Computed values

Task: estimate the r2SCAN result for Be on B's site in HfB2 (P6/mmm).
Answer: net Bader charge of beryllium 1.28 e, μ(Be) 0 μB, relaxation volume 3.4 Å^3 and minimum Be-B distance 1.87 Å

Q: What does optB86b-vdW on r2SCAN geometries give for solute Sb atoms in TaSi2 (P6222) (element-rich limits at μ_i = μ_i(pure element) or where a vacancy formation energy reaches zero, other compounds neglected) (remark: the same calculation in r2SCAN missed its lab check)?
A: The activation energy for Si-vacancy-mediated diffusion at equilibrium under Ta-rich conditions, referenced to the most stable site is 1.76 eV and the activation energy for Si-vacancy-mediated diffusion at equilibrium under Si-rich conditions, referenced to the most stable site is 2.44 eV.